First-principles data

## AgCoCrF6 [P-31c]
r2SCAN+U results
formation enthalpy: -2.39 eV atom⁻¹

## Rb2UTaO6 [Fm-3m, no. 225]
r2SCAN+U results
average Rb Bader charge: 0.83 e
average U Bader charge: 2.85 e
average Ta Bader charge: 3.02 e
average O Bader charge: -1.26 e

## PtAu8 [I4/mmm, no. 139]
r2SCAN results
shortest Au–Au distance: 2.85 angstrom
Pt–Au nearest-neighbor distance: 2.86 angstrom

## Y4GaCSb [Cmcm, no. 63]
r2SCAN results
elastic stiffness constant C44: 30.8 GPa
elastic stiffness constant C55: 74.3 GPa
elastic stiffness constant C66: 34.1 GPa